At the LAK on r2SCAN geometries level, a Ga atom (bonded to 4 O; 3.39 Å from the defect) at an O vacancy (charge +2; the missing O was bonded to 2 In, 1 Ga and 1 Zn; nearest metals In at 2.4 Å, In at 2.5 Å, Zn at 2.5 Å, Ga at 2.9 Å and Ga at 3.4 Å) in amorphous InGaZnO4 generated with a cooling rate of 3 K/ps (remark: such values missed their lab check; a learned potential made the glass) shows a ⁷¹Ga NMR quadrupolar coupling parameter C_Q of 15.6 MHz. At the r2SCAN meta-GGA level, a Ga atom (bonded to 4 O; to 5 O without the defect; 2.28 Å from the defect) at an O vacancy (charge +2; the missing O was bonded to 3 Ga; nearest metals Ga at 1.8 Å, Ga at 2.1 Å, Ga at 2.3 Å, In at 2.8 Å and Ga at 3.3 Å) in non-crystalline In–Ga–Zn oxide with [In]:[Ga]:[Zn] = 1:4:1 (remark: such values missed their lab check; a learned potential made the glass; includes a lasting rearrangement of the glass) shows a ⁷¹Ga NMR quadrupolar coupling parameter C_Q of 17.7 MHz and a quadrupolar asymmetry parameter ηQ of 0.64. At the HSE06 on r2SCAN geometries level, a Ga atom (bonded to 4 O; 3.57 Å from the defect) at interstitial H (charge +1; as a hydroxyl; nearest metals Ga at 2.3 Å, Zn at 2.5 Å, Zn at 2.9 Å, In at 3.0 Å and In at 3.1 Å) in non-crystalline In–Ga–Zn oxide with [In]:[Ga]:[Zn] = 2:2:1 (remark: such values missed their lab check; a learned potential made the glass) shows a ⁷¹Ga NMR quadrupolar coupling parameter C_Q of -12.6 MHz. At the LAK on r2SCAN geometries level, a Ga atom (bonded to 4 O and 1 H; to 5 O without the defect; 1.92 Å from the defect) at interstitial H (charge -1; as H on metal; nearest metals Ga at 1.5 Å, Ga at 1.9 Å, Ga at 3.1 Å, Ga at 3.6 Å and In at 3.8 Å) in non-crystalline In–Ga–Zn oxide with [In]:[Ga]:[Zn] = 2:3:1 (remark: such values missed their lab check; a learned potential made the glass; usually not the lowest form at this charge; includes a lasting rearrangement of the glass) shows a ⁷¹Ga NMR quadrupolar coupling parameter C_Q of -26.5 MHz. According to HSE06 on r2SCAN geometries, a Ga atom (bonded to 4 O; 3.27 Å from the defect) at an O vacancy (charge +2; the missing O was bonded to 1 Ga and 3 Zn; nearest metals Zn at 2.1 Å, Zn at 2.4 Å, Ga at 2.5 Å, Ga at 2.9 Å and Zn at 3.2 Å) in non-crystalline In–Ga–Zn oxide with [In]:[Ga]:[Zn] = 1:3:6 (remark: such values missed their lab check; a learned potential made the glass; the structure isn't a minimum in HSE06; includes a lasting rearrangement of the glass) has a ⁷¹Ga NMR quadrupolar coupling parameter C_Q of -15.9 MHz. At the r2SCAN meta-GGA level, a Ga atom (bonded to 5 O; 4.00 Å from the defect) at an O vacancy (charge 0; the missing O was bonded to 1 Ga and 2 Zn; nearest metals Ga at 1.6 Å, Zn at 1.7 Å, Zn at 1.7 Å, Zn at 3.0 Å and Zn at 3.2 Å) in non-crystalline In–Ga–Zn oxide with [In]:[Ga]:[Zn] = 5:1:3 (remark: such values missed their lab check; a learned potential made the glass) shows a ⁷¹Ga NMR quadrupolar coupling parameter C_Q of -22.6 MHz and a quadrupolar asymmetry parameter ηQ of 0.42. At the r2SCAN meta-GGA level, a Ga atom (bonded to 4 O; 3.43 Å from the defect) (the higher in coupling of 2 such) at an O vacancy holding one H (charge -1; as H on metal; the missing O was bonded to 4 Ga; nearest metals Ga at 1.2 Å, Ga at 1.5 Å, Ga at 3.2 Å, Ga at 3.4 Å and Ga at 3.4 Å) in Ga2O3 with an amorphous structure (remark: such values missed their lab check; a learned potential made the glass; metals trap two of the electrons, and in HSE06 such forms are almost never as stable as charge +1) shows a ⁷¹Ga NMR quadrupolar coupling parameter C_Q of 9.6 MHz and a quadrupolar asymmetry parameter ηQ of 0.45. According to HSE06 on r2SCAN geometries, a Ga atom (bonded to 4 O; 3.75 Å from the defect) at interstitial H (charge +1; as a hydroxyl; nearest metals Ga at 2.4 Å, In at 2.6 Å, In at 2.6 Å, In at 2.9 Å and In at 3.2 Å) in a-InGaO (In:Ga = 1:1) (remark: such values missed their lab check; a learned potential made the glass) has a ⁷¹Ga NMR quadrupolar coupling parameter C_Q of 18.7 MHz. At the HSE06 on r2SCAN geometries level, a Ga atom (bonded to 4 O; 3.27 Å from the defect) at an O vacancy holding two H (charge 0; as two H on metals; the missing O was bonded to 2 In and 1 Ga; nearest metals Ga at 1.8 Å, In at 2.1 Å, In at 2.4 Å, Ga at 3.4 Å and Zn at 3.5 Å) in amorphous In-Ga-Zn oxide (In:Ga:Zn = 3:1:2) (remark: such values missed their lab check; a learned potential made the glass) shows a ⁷¹Ga NMR quadrupolar coupling parameter C_Q of -18.2 MHz. According to LAK on r2SCAN geometries, a Ga atom (bonded to 5 O at 1.86 to 2.14 Å) in amorphous In-Ga-Zn oxide (In:Ga:Zn = 1:2:1) (defect-free, quenched sample 2) (remark: such values missed their lab check; a learned potential made the glass) has a ⁷¹Ga NMR quadrupolar coupling parameter C_Q of 12.4 MHz. At the HSE06 on r2SCAN geometries level, a Ga atom (bonded to 5 O at 1.82 to 2.15 Å) in non-crystalline In–Ga–Zn oxide with [In]:[Ga]:[Zn] = 2:1:3 (quenched sample no. 2, free of defects) (remark: such values missed their lab check; a learned potential made the glass) shows a ⁷¹Ga NMR quadrupolar coupling parameter C_Q of -31.7 MHz. At the r2SCAN meta-GGA level, a Ga atom (bonded to 5 O at 1.90 to 2.01 Å) in non-crystalline In–Ga–Zn oxide with [In]:[Ga]:[Zn] = 4:2:3 (quenched sample no. 1, free of defects) (remark: such values missed their lab check; a learned potential made the glass) shows a ⁷¹Ga NMR quadrupolar coupling parameter C_Q of 21.6 MHz and a quadrupolar asymmetry parameter ηQ of 0.17. At the LAK on r2SCAN geometries level, a Ga atom (bonded to 4 O; to 5 O without the defect; 3.27 Å from the defect) at an O vacancy holding one H (charge +1; as H on metal; the missing O was bonded to 4 In; nearest metals In at 2.1 Å, In at 2.2 Å, In at 2.3 Å, In at 3.0 Å and Ga at 3.3 Å) in a-InGaO (In:Ga = 3:1) (remark: such values missed their lab check; a learned potential made the glass; the sign means little, as η is near 1) shows a ⁷¹Ga NMR quadrupolar coupling parameter C_Q of 14.0 MHz. According to r2SCAN meta-GGA, a Ga atom (with a share of the trapped electrons; neighbours O at 1.85, 1.89 and 1.97 Å; nearest metal In at 2.64 Å; 1.71 Å from the defect) at an O vacancy (charge 0; the missing O was bonded to 3 In and 1 Ga; nearest metals Ga at 1.7 Å, In at 2.2 Å, In at 2.5 Å, In at 2.6 Å and Zn at 3.1 Å) in non-crystalline In–Ga–Zn oxide with [In]:[Ga]:[Zn] = 1:3:2 (remark: such values missed their lab check; a learned potential made the glass; the sign means little, as η is near 1) has a ⁷¹Ga NMR quadrupolar coupling parameter C_Q of -23.6 MHz and a quadrupolar asymmetry parameter ηQ of 1.